Task: estimate the MACE-MPA-0 (machine-learned potential) result for Mn3GaVSe8 [R3m] (+0.5% biaxial strain in the (0001) plane).
Answer: energy relative to the unstrained cell 0.286 meV/atom and mean in-plane stress, positive in tension 0.427 GPa

Task: estimate the PET-OMat-S (machine-learned potential) result for Al1 As1 B5 P5 [No. 156] (ε_[11-20] = +1.5%, uniaxial).
Answer: energy relative to the unstrained cell 2.256 meV/atom and uniaxial stress, positive in tension 3.631 GPa